Simulation summary

B3PN2 (space group Cmcm) by RPA@r2SCAN (remark: doubtful: the cell and its end members may not have kept one structure) => energy of mixing from BN and BP in the P63/mmc structure 273.5 meV/atom
B6P5N (space group P-62m) by PET-OMat-S (machine-learned potential) (remark: doubtful: it includes the strain energy of another functional's geometry) => energy of mixing from BN and BP in the P63/mmc structure 155.8 meV/atom